First-principles data

CdTa2O6 [C2/m] by MACE-MPA-0 (machine-learned potential) -> bulk modulus 103 GPa